When the reaction AlCl3 → AlCl* + Cl* + Cl* at a full inhibitor layer of (dimethylamino)trimethylsilane (bound by SiMe3(NMe2) → SiC5H14N* + ½ H2; 2.0 per nm²) on clean molybdenum (110) surface (cell footprint 1.54 nm², gas pressure set to 10 Pa) is calculated with transition-state theory on optB88-vdW//r2SCAN+rVV10 (remark: not checked against measurements; a higher saddle may lie on the way; the inhibitors move aside, over an unknown barrier; with estimated vibrations), the log10 of the rate constant of the reaction from the adsorbed state in s⁻¹ (250 °C) is 12.2.

We ran transition-state theory on HSE06-D3(BJ)//r2SCAN+rVV10 on the reaction Mo(CO)6 → MoC6O6(NH2)* (in which the surface's Si-N bond parts, with what it took from the surface in brackets) on NH₂-terminated α-cristobalite SiO₂(101) (4.9 NH₂/nm²) (cell footprint 1.63 nm², gas pressure set to 10 Pa) (remark: r2SCAN+rVV10 missed its lab check on sticking probabilities; the slab has a lower form; the surface is metastable, as it has a lower form; with estimated vibrations) and found that its log10 of the rate constant of the reaction from the adsorbed state in s⁻¹ (250 °C) is -1.6.

When the reaction O-H* + Hf(MeCp)2Me2 → O-Hf(MeCp)Me2* + MeCpH (Hf(MeCp)2Me2 = dimethylbis(methylcyclopentadienyl)hafnium) at a full inhibitor layer of acetylacetone (enol) (bound by Hacac + OH* → C5H7O2* + H2O; 3.3 per nm²) on amorphous HfO₂ film surface with an areal OH density of 6.7/nm² (cell footprint 1.19 nm², gas pressure set to 10 Pa) is calculated with transition-state theory on ωB97M-V//r2SCAN+rVV10 (remark: not checked against measurements; from a constrained structure, not a true saddle; one patch of a glass that a learned potential made; with estimated vibrations), the log10 of the rate constant of the reaction from the adsorbed state in s⁻¹ (250 °C) is -34.8.

When the reaction [C6H5O]* + MoCl5 → Cl* + [C6H5O]MoCl4 at a full inhibitor layer of phenol (bound by phenol → C6H5O* + ½ H2; 5.6 per nm²) on TiN(100) (clean surface) (cell footprint 1.78 nm², gas pressure set to 10 Pa) is calculated with transition-state theory on optB88-vdW//r2SCAN+rVV10 (remark: not checked against measurements; from a constrained structure, not a true saddle; its electronic state is in doubt; the adsorbed precursor is ionized, so this holds only at about one per cell; with estimated vibrations), the log10 of the rate constant of the reaction from the adsorbed state in s⁻¹ (400 °C) is -37.1.

We ran transition-state theory on optB88-vdW//r2SCAN+rVV10 on the reaction Mn(EtCp)2 → Mn(EtCp)* + EtCp* (Mn(EtCp)2 = bis(ethylcyclopentadienyl)manganese) on bare Ru(0001) (1.01 nm² cell, gas at 10 Pa) (remark: r2SCAN+rVV10 missed its lab check on sticking probabilities; crowded by its periodic images; from a constrained structure, not a true saddle; the adsorbed molecule has a nearly broken bond; with estimated vibrations) and found that its log10 of the rate constant of the reaction from the adsorbed state in s⁻¹ (250 °C) is 7.8.

We ran transition-state theory on rev-vdW-DF2//r2SCAN+rVV10 on the reaction Ta(NtBu)(NMe2)3 → C10H26N4Ta* + H* (by C-H scission; Ta(NtBu)(NMe2)3 = (tert-butylimido)tris(dimethylamido)tantalum) at a full inhibitor layer of aniline (bound by aniline → C6H6N* + ½ H2; 5.4 per nm²) on clean copper (111) surface (cell footprint 1.48 nm², gas pressure set to 10 Pa) (remark: not checked against measurements; a surface atom is drawn up, over an unknown barrier; from a constrained structure, not a true saddle; with estimated vibrations) and found that its log10 of the rate constant of the reaction from the adsorbed state in s⁻¹ (250 °C) is -17.5.

We ran transition-state theory on ωB97M-V//r2SCAN+rVV10 on the reaction Hf(NMe2)4 → Hf(NMe2)3* + NMe2* (Hf(NMe2)4 = tetrakis(dimethylamido)hafnium) on hexagonal-phase La₂O₃(0001) hydroxylated to 10.0 OH groups/nm² (cell footprint 1.20 nm², gas pressure set to 10 Pa) (remark: r2SCAN+rVV10 missed its lab check on sticking probabilities; a lower path may exist; includes a rearrangement of the surface; the slab has a lower form; the surface has many forms, and lower ones may exist; with estimated vibrations) and found that its log10 of the rate constant of the reaction from the adsorbed state in s⁻¹ (250 °C) is -0.7.

We ran transition-state theory on rev-vdW-DF2//r2SCAN+rVV10 on the reaction O-[C5H10F3Si]* + MoO2Cl2 → O-MoOCl2(O[C5H10F3Si])* at a full inhibitor layer of (dimethylamino)dimethyl(3,3,3-trifluoropropyl)silane (bound by SiMe2(C2H4CF3)(NMe2) + H* → SiC5H10F3* + C2H7N; 1.8 per nm²) on amorphous Al2O3 with 7.2 OH per nm² (1.11 nm² cell, gas at 10 Pa) (remark: not checked against measurements; one patch of a glass that a learned potential made; the slab has a lower form; with estimated vibrations) and found that its log10 of the rate constant of the reaction from the adsorbed state in s⁻¹ (400 °C) is 2.2.

When the reaction Ru(dmbd)(CO)3 → RuC9H10O3* (in which the surface's Si-N bond parts; Ru(dmbd)(CO)3 = tricarbonyl(2,3-dimethylbutadiene)ruthenium) on F/NH-terminated amorphous Si₃N₄ (4.3 F nm⁻², 4.3 NH nm⁻²) (cell footprint 1.16 nm², gas pressure set to 10 Pa) is calculated with transition-state theory on optB88-vdW//r2SCAN+rVV10 (remark: r2SCAN+rVV10 missed its lab check on sticking probabilities; its edge-sharing tetrahedra may be unusually reactive; one patch of a glass that a learned potential made; the slab has a lower form; with estimated vibrations), the log10 of the rate constant of the reaction from the adsorbed state in s⁻¹ (250 °C) is -8.1.

We ran transition-state theory on rev-vdW-DF2//r2SCAN+rVV10 on the reaction Mo(NtBu)2(NMe2)2 → Mo(NtBu)2(NMe2)* + NMe2* (Mo(NtBu)2(NMe2)2 = bis(tert-butylimido)bis(dimethylamido)molybdenum) at a full inhibitor layer of butanethiol (bound by BuSH → C4H9S* + ½ H2; 6.1 per nm²) on bare W(110) (1.48 nm² cell, gas at 10 Pa) (remark: not checked against measurements; a surface atom is drawn up, over an unknown barrier; from a constrained structure, not a true saddle; with estimated vibrations) and found that its log10 of the rate constant of the reaction from the adsorbed state in s⁻¹ (250 °C) is -80.4.

When the reaction O-H* + Ru(tmm)(CO)3 → O-Ru(CO)3(tmm·H)* (Ru(tmm)(CO)3 = tricarbonyl(trimethylenemethane)ruthenium) at a full inhibitor layer of ethanol (bound by EtOH + OH* → C2H5O* + H2O; 5.7 per nm²), less one molecule per cell, on native cobalt oxide, modelled as wurtzite CoO(0001) with 5.7 bridging OH/nm² (cell footprint 1.40 nm², gas pressure set to 10 Pa) is calculated with transition-state theory on HSE06-D3(BJ)//r2SCAN+rVV10 (remark: not checked against measurements; a higher saddle may lie on the way; from a constrained structure, not a true saddle; the constraint may raise the top; with estimated vibrations), the log10 of the rate constant of the reaction from the adsorbed state in s⁻¹ (250 °C) is -17.7.

We ran transition-state theory on optB88-vdW//r2SCAN+rVV10 on the reaction Si-H* + MoOCl4 → Si-Cl* + MoHOCl3 on Si(110), with one H on each top Si atom (1.25 nm² cell, gas at 10 Pa) (remark: r2SCAN+rVV10 missed its lab check on sticking probabilities; an electron probably moves on adsorption; the path was followed in a higher electronic state; with estimated vibrations) and found that its log10 of the rate constant of the reaction from the adsorbed state in s⁻¹ (250 °C) is -1.0.

When the reaction [C5H4N]H* + HfCl4 → [C5H4N]HfCl3* + HCl at a full inhibitor layer of pyridine (bound by pyridine → C5H4N* + H*; 2.0 per nm²) on amorphous MoO3 with 4.1 OH per nm² (a model of molybdenum's native oxide) (1.46 nm² cell, gas at 10 Pa) is calculated with transition-state theory on optB88-vdW//r2SCAN+rVV10 (remark: not checked against measurements; from a constrained structure, not a true saddle; its electronic state is in doubt; one patch of a glass that a learned potential made; with estimated vibrations), the log10 of the rate constant of the reaction from the adsorbed state in s⁻¹ (250 °C) is -6.1.

We ran transition-state theory on optB88-vdW//r2SCAN+rVV10 on the reaction O-H* + HfCp(NMe2)3 → O-Hf(NMe2)3* + CpH (with further changes of bonds; HfCp(NMe2)3 = (cyclopentadienyl)tris(dimethylamido)hafnium) on hydroxylated rutile SnO₂(110) (4.7 terminal and 4.7 bridging OH per nm²) (cell footprint 1.29 nm², gas pressure set to 10 Pa) (remark: r2SCAN+rVV10 missed its lab check on sticking probabilities; a higher saddle may lie on the way; a lower path may exist; an electron probably moves on adsorption; sensitive to the slab's thickness; with estimated vibrations) and found that its log10 of the rate constant of the reaction from the adsorbed state in s⁻¹ (250 °C) is 1.1.